Simulation summary

compound; symmetry; method; result
InAg2AsS4; P1; r²SCAN; "elastic constant C24 3.4 GPa; elastic constant C25 6.9 GPa; elastic constant C26 3.6 GPa; elastic constant C34 -0.4 GPa; elastic constant C35 5.6 GPa; elastic constant C36 2.0 GPa"
Zn2Ag4Ba3; C2/m; r²SCAN; "small-sphere absorption in water over the 400–700 nm range 35 μm²/μm³; small-sphere absorption in water over the 700–1350 nm range 6.9 μm²/μm³"
Sn4Ni5Sr2; C2/m; r²SCAN; mean atomic volume 20.7 Å3/atom
Sn3PtTi12; Pmmm; r²SCAN; net spin magnetisation including spin-orbit coupling 0.75 μB per formula unit